First-principles data

BaSrO2 in P4/mmm, tetragonal
functional: rigid-ion Morse (force field)
remark: doubtful: the cell and its end members may not have kept one structure
enthalpy of mixing ΔH_mix from the Fm-3m end members BaO and SrO: 38.45 meV atom⁻¹